r²SCAN-D4//ωB97X-D3(BJ) gives the gas-phase reaction Ru(C2H5)Cp(CO)2 + Si(OH)(OSiH3)3 → Ru(C2H5)(OH)(CO)2 + Si(OSiH3)3(cyclo[CHCHCHCHCH]) (second reactant: a molecular model of a lone silanol; surface modeled: silica) (remark: not checked against measurements) an enthalpy change from reactants to products at 298 K of 247.4 kJ mol⁻¹. HISS predicts that Ag on Zr's site in monoclinic ZrO2 [P21/c] (net spin 1 μB at charge -2 and 0 μB at charge -3) (remark: the host also self-traps holes; such barriers missed their lab check, and real ones can be far lower) has an E_b (Marcus), hole capture, q = -3 of 0.78 eV. r²SCAN + one-dimensional multiphonon theory with HSE06 coupling gives H at an interstitial site adjacent to Sn replacing Zn (H_i–Sn_Zn) in zinc(II) oxide (ZnO) (total magnetization (μB): 1 for q = +2, 0 for q = +1) (remark: one charge is never the lowest (negative U); the pair isn't bound at some charges; such values missed their lab check badly, and real capture can be far faster) a direct MPE hole capture cross section at 300 K (initial charge +1) of 1.1e-20 cm². r²SCAN on r²SCAN+rVV10 geometries predicts that a surface Al atom (bonded to 7 Al, and to O of the adsorbate; 0.3 Å above the adsorbate-free surface's top heavy atom) beside intact adsorbed RuO4 on pristine aluminum (111) substrate (surface coverage 0.91 nm⁻²) (remark: at best metastable, as a reacted form is lower) has a Bader effective charge of aluminum in the ground state of 0.87 e and a Bader charge of Al with the core hole (hole charge included) of -0.31 e. r²SCAN predicts that an O self-interstitial adjacent to P replacing Si (O_i–P_Si) in low quartz (silicon dioxide) (μ_tot(q = 0) = 1 μB, μ_tot(q = -1) = 0 μB, q = 0 in a metastable atomic configuration) (remark: such energies were too low in their lab check) has a vertical optical emission energy, conduction band to defect, charge 0 before capture of 2.25 eV and an E_abs for hole photoemission to the valence band from q = 0 (vertical) of 4.35 eV. r²SCAN gives cleavage through a sheet of F on N sites in the (100) plane of TiN [Fm-3m] (2.79 F per nm² or 1 per 4 primitive cells of the plane, neutral cell, cut between atomic planes 2.12 Å apart, with Ti and N outermost on both sides) a traction at a rigid opening displacement of 2.2 Å of 2.50 GPa. harmonic transition-state theory on optB88-vdW//rev-vdW-DF2 predicts that the reaction IrO(EtCp)* → Ir(EtCp)* + O* on Ir(100) (remark: the same calculation in rev-vdW-DF2 missed its lab check on barriers) has a lg(k_rev/s⁻¹) at 300 °C, site-normalised, unit coverages of 3.0. HSE06 gives P on In's site near the interface of Al2O3 on In-terminated InP(001) (0.9 Å into the InP from interface 1, the upper cation-terminated (001) face of InP against Al2O3, at a site bonded to 2 O + 2 P) (remark: one site in one model) a net spin magnetic moment in charge state -1 of 1 Bohr magnetons, a shortest bond distance from the P atom, to a neighbouring O, charge state -1 of 1.535 Å, an IAO charge of the P atom, charge state -1 of 1.34 e and a highest Hirshfeld atomic spin density, on P, q = -1 of 0.17 Bohr magnetons. r²SCAN on HSE06 geometries gives an Al vacancy defect adjacent to Zr replacing Al (Vac_Al–Zr_Al) in aluminum nitride (AlN) (charge 0, spin 1, about Cs symmetry, nucleus: Al with 4 N at 1.87 to 1.89 Å, 1.87 Å from the atom with the most spin, mean of 2 alike, the lower in isotropic coupling's size of 2 such) a spin-up minus spin-down electron count in the atom's Voronoi cell of -0.002 electrons. r²SCAN predicts that H at an interstitial site in amorphous In-Sb oxide (In:Sb = 5:1 at. ratio) (total charge -1, r(H–In)₁ = 1.76 Å, r(H–In)₂ = 2.01 Å, r(H···O) = 2.49 Å to the nearest O) (remark: a learned potential made the glass; this method's wavenumbers just missed their lab check) has a highest harmonic wavenumber of H of 1731 cm⁻¹ and a Bader charge of H of -0.40 e. r²SCAN predicts that an O atom (bonded to 3 Ga; 3.33 Å from the defect) at interstitial H (charge -1; as a hydroxyl; nearest metals Ga at 2.4 Å, Ga at 2.5 Å, Ga at 2.6 Å, Ga at 2.6 Å and Ga at 2.9 Å) in amorphous Ga2O3 (remark: such values missed their lab check; a learned potential made the glass; metals trap two of the electrons; includes a lasting rearrangement of the glass) has a ¹⁷O quadrupolar coupling constant C_Q of 6.81 MHz and a η_Q of 0.14. r²SCAN predicts that Y replacing Al adjacent to Mg replacing Al (Y_Al–Mg_Al) in sapphire (aluminum oxide) (lowest-energy structure taken separately for each charge) (remark: the supercell may bias an open shell's anisotropy; not checked against measurements) has a lowest principal value of the force dipole tensor at defect charge q = 0 (positive when it dilates the crystal) of 20.1 eV, a middle principal value of the elastic dipole tensor P_ij at q = 0 (positive = expands the crystal) of 28.3 eV and a P_1 in the 0 charge state (elastic dipole principal values ordered P_1 ≥ P_2 ≥ P_3, positive for dilatation of the crystal) of 33.2 eV. harmonic transition-state theory on optB88-vdW//rev-vdW-DF2 gives the elementary step Ti(CH3)Cl3* → TiCl3* + CH3* on the Si-terminated C54-TiSi2(111) slab bearing 3.7 N(CH3)2 species per nm² (1.36 nm² surface supercell) (remark: the same calculation in rev-vdW-DF2 missed its lab check on clean surfaces' barriers; the barrier may be far too high, as the path may not begin at the reactant's lowest pose; may be too fast, as any rise to the separated fragments isn't counted) a log10(k_f/s⁻¹) at 200 °C of 3.8, a log10(k_f/s⁻¹) at 300 °C of 5.2 and a log10(k_f/s⁻¹) at 400 °C of 6.2. r²SCAN predicts that O replacing As adjacent to O replacing As (O_As–O_As) in aluminum arsenide (AlAs) (charge +2, C2v symmetry, local vibrational mode: the 2nd highest of 10 found about its light atoms, shared by the defect's O and O) (remark: further local modes may be missing) has a change in harmonic vibrational wavenumber when oxygen-18 replaces both oxygen-16 atoms of the defect of -17.1 cm⁻¹. r²SCAN+rVV10 predicts that the reaction H2O(g) → O(surface) + H2(g) on dimerized Ge(100)-(2×1) surface with one Cl per dimer atom, after 12.5 O/nm² are adsorbed (surface unit cell of 1.28 nm²) (remark: this method missed its lab check on metals; a rebuilt layer, which a real surface needn't reach) has an integral reaction energy at this coverage, averaged from zero coverage of -0.08 eV. rev-vdW-DF2 gives the saddle-point configuration for an inward F hop at the Pd(111) surface (the most weakly bound atom of an adsorbed layer of 5.0 F atoms/nm² (3 per cell), with the others left on the surface, between its most stable site on the surface and that 2.15 to 4.3 Å deep) (remark: the saddle leads to a state with a displaced host atom) a vibrational wavenumber of F in the frozen host (lower of two modes normal to the path) of 124 cm⁻¹ and a frozen-host vibration frequency of the fluorine atom for the harder of its two modes transverse to the path of 147 cm⁻¹. LDA predicts that the HfSSe-on-HfSe2 bilayer, with the HfSSe layer ordered S-Hf-Se upward, going from AbC AbC to AbC BcA stacking by sliding (stacking listed bottom to top, anions in uppercase, layers strained to a common in-plane lattice constant) (remark: not checked against measurements) has a unit-cell parameter of 3.645 Å. r²SCAN+rVV10 gives perovskite SrZrO3 with 1 Bi for Sr and 1 Na for Sr in 8 formula units (lowest arrangement found, stress-free, space group P1, pseudocubic axes a ≤ b ≤ c) (remark: not checked against measurements; functionals give different space groups) a cell length a of 4.080 Å, a lattice parameter b of 4.088 Å, a lattice constant c of 4.103 Å, a V per formula unit of 68.43 Å3, a mean interoctahedral B–X–B bond angle of 153.9 deg and a maximum deviation of the cell angles from 90° of 0.7 deg. DD-PBE0 on HSE06 geometries predicts that Sc on Hf's site in HfO2 [Pca21] (charge +1, spin 1, about C1 symmetry, nucleus: O with 2 Hf at 2.03 to 2.13 Å and 1 Sc at 2.13 Å, 2.65 Å from the atom with the most spin) (remark: a lower, rearranged state exists; the electron may be partly the host's own) has an isotropic ¹⁷O hyperfine constant A_iso of -5.72 MHz, an anisotropic part b of the ¹⁷O hyperfine interaction (A∥ = a_iso + 2b) of -4.13 MHz, a ¹⁷O nuclear quadrupole coupling e²Qq/h of -1.35 MHz and a spin-up minus spin-down electron count in the atom's Voronoi cell of 0.075 electrons. r²SCAN ΔSCF on r²SCAN+rVV10 geometries gives an F atom (bonded to As of the surface) of reacted XeF2 (split into Xe (with no bond to the surface), F (on Ga) and F (on As)) on pristine GaAs(110) (surface coverage 0.74 nm⁻²) (remark: its lab check passed, but had no case like this; other products may be lower) a F 1s binding energy (referenced to the vacuum level of the adsorbate-free surface, calibrated to one measured line) of 689.37 eV. r²SCAN+rVV10//rev-vdW-DF2 predicts that CH3N(CH3)CH2CH2NCH3* on Al-terminated NiAl(100) (remark: the same calculation in rev-vdW-DF2 missed its lab check) has a ΔE_f (vs. CH4(g), NH3(g), H2(g)) of 3.18 eV. rev-vdW-DF2//r²SCAN+rVV10 predicts that the etch step (*Si)SiF3 + Cl(g) → *Si• + SiClF3(g) (Cl• breaking the last Si-Si back bond; once the site has reacted with 2 F2) on mono-F-terminated Si(111), one F per top-layer Si (surface unit cell of 1.15 nm²) (remark: not checked against measurements; an adsorbed atom starts beneath the surface; its electronic state is in doubt) has an E_des of the gaseous product of 0.31 eV. r²SCAN gives Si diffusing along the Al(111)/TiN(111) CSL interface (Ti termination) (coincidence-site match of 13:12 surface cells, θ = 16.1°, TiN strain -1.7%, -1.7%) (remark: this method missed its lab check; an idealized interface) a Si_Al–V_Al pair migration barrier along [-101] of 0.97 eV and a Si_Al–V_Al pair migration barrier along [1-21] of 0.97 eV. LAK ΔSCF on r²SCAN geometries predicts that an O atom (of a hydroxyl; neighbours In at 2.18 Å (which has 6 O), Ga at 2.24 Å (6 O), In at 2.25 Å (6 O); H at 0.979 Å; 0.98 Å from the defect) at interstitial H (charge +1; as a hydroxyl; nearest metals Ga at 2.6 Å, In at 2.7 Å, In at 2.8 Å, In at 2.8 Å and Ga at 3.1 Å) in amorphous In-Ga-O with In:Ga = 2:1 (remark: a learned potential made the glass; without the cell's charged background, about 0.2 eV higher per unit of positive charge) has an O 1s core-level shift (CLS) from the mean O binding energy in the pristine film of 2.00 eV. rev-vdW-DF2 gives an ordered monolayer of the carboxylic acid C7H5F9O2 (R-COOH → RCOO* + ½ H2, R = 1H,1H,2H,2H-perfluorohexyl) on bare Mo(110) (2.86 molecules per nm², 1 per cell) (remark: this kind of calculation missed its lab check; such changes were mostly too negative; a carboxylate has bent over, and binds through its carbon too) a ΔWF upon coating of 0.65 eV. r²SCAN predicts that Zn2SnO4 (P4122) with 12.5% W substitution for Zn (3.1×10²¹ cm⁻³) (ordered array of neutral impurities, 6 nearest-neighbor O, pure host's r2SCAN lattice, local symmetry 2, spin-orbit coupling neglected) (remark: the same calculation in HSE06 missed its lab check) has a conductivity effective mass along c (pristine host, rigid-band model, same electron density) of 0.580 m0 and a free-carrier optical mass for light polarized perpendicular to c (rigid-band host, equal electron concentration) of 0.596 m0. rev-vdW-DF2 predicts that Ni(iPr-amd)2 adsorbed on Ni/Si-terminated NiSi(111) precovered with 7.8 Ni per nm² (1.54 nm² cell, iPr-amd: N,N'-diisopropylacetamidinate) (remark: this method missed its lab check on clean surfaces; the surface itself rearranges; close to its periodic image, so may depend on the cell's size) has a surface binding energy of the adsorbate, E_b (negative if bound) of -4.28 eV. r²SCAN predicts that vacancy-mediated Ga diffusion in titanium diboride (TiB2) [P6/mmm] (substitutional on the Ti site, paired with V_Ti) has a q_Bader(Ga) at the transition state of 0.79 e, a m_Ga at the TS of 0 Bohr magnetons, a relaxation volume at the saddle point of 5.9 Å3, a shortest Ga-B interatomic distance at the saddle point of 2.21 Å and a shortest Ga-Ti interatomic distance at the saddle point of 2.53 Å. LAK on r²SCAN geometries predicts that Zn2SnO4 (P4122) doped with Hf on 3.12% of the Zn sites (7.7×10²⁰ cm⁻³) (neutral dopant in a periodic supercell, site coordinated by 6 O, undoped r2SCAN lattice parameters, without SOC) (remark: not checked against measurements) has a VBM energy of the doped crystal relative to the pristine VBM, after alignment at the host cores of -0.013 eV, an unfolded weight at the valence band edge E_v of 86 %, a hafnium character of the valence band edge of 0.0 %, a shift of the conduction band minimum on doping, referenced to the host atomic cores of -0.051 eV, a retained spectral weight at the conduction band minimum (CBM) of 99 % and a Hf contribution to the conduction band minimum of 0.7 %. HSE06 ΔSCF on r²SCAN+rVV10 geometries gives an O atom (in C6H17HfN2O; bonded to H and Hf, and to La of the surface; accepting an H bond from O) of the adsorbed product of the step O-Hf(NEtMe)3* + H2O → O-Hf(NEtMe)2(OH)* + HNEtMe (earlier: Hf(NEtMe)4 binds at O-H and loses NEtMe as HNEtMe) on hydroxylated (0001) surface of hexagonal La2O3 with 10.0 OH groups per nm² (surface coverage 0.83 nm⁻²) (remark: not checked against measurements; one of several forms of this termination; the surface is metastable, as it has a lower form; the product may have lower forms; a little less sure, as it converged slowly) a ΔBE(O 1s) vs. gas-phase H2O (reference O bonded to 2 H) of -5.05 eV. PBEsol ΔSCF on HSE06 geometries gives a Ga atom (bonded to 1 H at 1.65 Å and 3 N at 1.93 to 1.95 Å; bonded to the added H; 0.9 Å into the GaN from the interface at the Ga face (0001) of GaN) at an O vacancy with added H (charge +1; 0.7 Å into the amorphous Al2O3 from the interface at the Ga face (0001) of GaN) in a stack of Al2O3 film on the GaN(0001) substrate (remark: atoms' shifts narrowly missed their lab check; one small model of the interface; the glass has partly ordered) a XPS binding-energy shift of Ga 2p from the same atom's defect-free value of 0.39 eV, a Ga 2p initial-state shift referenced to the same atom without the defect of 0.67 eV and a final-state component of the Ga 2p CLS vs. the same atom in the defect-free cell of -0.28 eV. r²SCAN gives polar orthorhombic (Pca21) Hf0.5Zr0.5O2 with Al on 3.12% of the cation sites, Gd on 3.12% of the cation sites and compensating vacancies on 1.56% of the O sites (stress-free, one quasi-random Hf15Zr15AlGdO63 cell, uniform polarization reversal with oxygen crossing the cation planes, through Pbcm) (remark: not checked against measurements) a switching barrier E_b of 145.4 meV per formula unit, a total energy change on polarization reversal with the dopant configuration frozen of -0.3 meV per formula unit and a half of the polarisation reversal 2P_s along the c-axis of 71.6 μC cm⁻².